Calculated properties

Nb5Si [Cmmm]
functional: r2SCAN
closest Nb–Nb contact distance: 2.77 angstrom
nearest-neighbour bond length d(Nb–Si): 2.79 angstrom